MoO₂Br₂ adsorbed on the (110) facet of tetragonal-phase MoSi₂ terminated by molybdenum and silicon | rev-vdW-DF2 | longest Mo-O bond length in the adsorbate 1.91 angstrom